DFT results

Crystal  Space group  Case  Method  Remark  Valence band maximum below the vacuum level [eV]  lab value
1T-HfSe₂  P3̄m1  free-standing 2D crystal, number of layers: 4  rSCAN  -  5.8  -
ZrGeO4  I41/a  (001) surface, 7.9 Å film  PBEsol  -  7.5  -
ilmenite-type ZnTiO₃ (0001) surface  R3̄  4.6 Å thick film  PW91  -  6.0  -
trigonal CdZnSSe (112̄0) surface  P3m1  4.1 Å thick film  PBEsol  -  6.1  -
hexagonal LiCaP (101̄0) surface  P6̄2m  12.0 Å thick film  LDA  -  3.1  -
trigonal In₂GaP₂Sb (112̄0) surface  P3m1  6.4 Å thick film  PBE  -  5.0  -
GeSiO4  P21/c  (010) surface, 8.7 Å film  PBE0@PBE  -  10.3  -
hexagonal BN  P6̄m2  free-standing 2D crystal, number of layers: 2  PBEsol  doubtful  6.0  -
Ga₂O₃  -  (0001) thin film, around 9 angstroms thick, outermost gallium swapped out for yttrium  PBEsol  -  2.5  -
zinc-blende CdSe  F-43m  (110) surface, 17.2 Å film  PBEsol+D3(BJ)  -  5.7  CdSe (wurtzite, P63mc): ionisation energy = 6.62 eV ((110) face, photothreshold)
hexagonal ordered In₀.₅Ga₀.₅S  P6₃mc  free-standing 2D crystal, number of layers: 2  LDA  doubtful  6.4  -
tetragonal InGa₂Sb₃ (100) surface  I4̄m2  4.4 Å thick film  LDA  -  4.9  -